* ordered CaMgSi$_{0.5}$Ge$_{0.5}$ [Pmc2$_1$, No. 26]: HSE06 ΔH$_f$ -0.5 eV/atom
* kesterite-type Cu$_2$ZnSnSe$_4$, under 1.5 GPa pressure: r2SCAN change in cell volume -2.165 %